{"compound": "In4Al2PSb5", "space_group": "P3m1, #156", "system": "neutral missing Al atom (next to 3 P and 1 Sb), 36-atom simulation cell, with respect to the elemental phases", "method": "MACE-MPA-0 (machine-learned potential)", "E_f [eV]": 1.5}
{"compound": "Be2MnCo", "space_group": "Fm-3m, #225", "system": "neutral missing Mn atom, 32-atom simulation cell, with respect to the elemental phases", "method": "GGA-PBEsol", "E_f [eV]": 1.4}
{"compound": "KTiO3", "space_group": "Pmm2", "system": "neutral H interstitial, 30-atom cell, from the pure elements", "method": "GGA-PBE", "E_f [eV]": -2.0}
{"compound": "TeSe5", "space_group": "P1", "system": "neutral Se vacancy (site 5 of 5), 30-atom cell, Te-rich", "method": "GGA-PBE", "remark": "doubtful: it includes the strain energy of another functional's geometry", "E_f [eV]": 0.7}